{"formula": "Ba3Zn4Ge2", "sg": "C2/m", "case": "(110) surface, 16.5 Å film", "xc": "r2SCAN", "N(E) within ~0.2 eV of E_F [states/eV per atom]": 0.580}
{"formula": "Ta2Pt4Ni3", "sg": "C2/m", "case": "(001) surface, 7.5 Å film", "xc": "r2SCAN", "N(E) within ~0.2 eV of E_F [states/eV per atom]": 0.901}
{"formula": "WVAsP", "sg": "#31", "xc": "HSE06", "N(E) within ~0.2 eV of E_F [states/eV per atom]": 0.419}
{"formula": "W3Ti(0001)", "sg": "#166", "case": "5.5 Å film", "xc": "v2-sregTM", "N(E) within ~0.2 eV of E_F [states/eV per atom]": 1.153}
{"formula": "NaPoSe2", "sg": "I41/amd", "case": "(101) surface, 5.3 Å film", "xc": "r²SCAN+D3(BJ)+SOC", "N(E) within ~0.2 eV of E_F [states/eV per atom]": 0.284}
{"formula": "CuGe", "sg": "P63/mmc", "case": "(10-10) surface, 13.1 Å film", "xc": "r2SCAN", "N(E) within ~0.2 eV of E_F [states/eV per atom]": 0.426}
{"formula": "Pd2Y7S2(010)", "sg": "#44", "case": "22.3 Å film", "xc": "HISS", "N(E) within ~0.2 eV of E_F [states/eV per atom]": 0.751}
{"formula": "Zn2Ni3W(110)", "sg": "#123", "case": "5.6 Å film", "xc": "r²SCAN-L", "N(E) within ~0.2 eV of E_F [states/eV per atom]": 0.678}